NiBr2 (R-3m), sheet, 2 layers / DFT-LDA / ionization potential (IP): 6.04 eV